{"compound": "amorphous 2:1:2 indium-gallium-zinc oxide", "system": "O atom (of those within 4 Å) whose 1s level changes most at an O vacancy (charge +2)", "method": "r2SCAN with half a core hole", "remark": "such values missed their lab check; a learned potential made the glass; some sites include a lasting rearrangement of the glass", "1σ spread in the O K-edge centroid shift across 31 sites [eV]": 0.30, "mean O K-edge XAS centroid shift for the 3 sites bonded to 2 In and 1 Ga, relative to the same atom in the defect-free structure [eV]": -0.01, "per-atom defect-induced shift of the O K-edge centroid, averaged over the 5 O sites coordinated by 2 In, 1 Ga and 1 Zn [eV]": -0.31, "mean O K-edge XAS centroid shift for the 3 sites bonded to 2 In and 2 Zn, relative to the same atom in the defect-free structure [eV]": -0.24, "mean O K-edge XAS centroid shift for the 3 sites bonded to 3 In and 1 Zn, relative to the same atom in the defect-free structure [eV]": -0.20, "per-atom defect-induced shift of the O K-edge centroid, averaged over the 4 O sites coordinated by 1 In, 1 Ga and 1 Zn [eV]": 0.16}